PBEsol0 gives barium strontium hafnium oxide (BaSrHf₂O₆) (#121) a computed smallest direct gap of 6.031 eV.

DFT-PBEsol predicts that Fe2CoPd (P4/mmm) has a lattice constant a of 3.683 Å, a lattice constant c of 3.564 Å, a density of 9.515 g/cm³ and a mean distance to the nearest neighbour of 2.563 Å.